First-principles data

With MACE-MPA-0 (machine-learned potential), we obtain for Ge2Si2C (Cm) a compression modulus of 105 GPa. With PET-OMat-S (machine-learned potential), we obtain for AuCuNi3Sn2 (Cm) a compression modulus of 111 GPa. With HSE, we obtain for MgHgZn2SeS3 (Cm) a compression modulus of 62 GPa. Calculations on Li2BaO2 (P-3m1) with MACE-MPA-0 (machine-learned potential) yield a compression modulus of 63 GPa.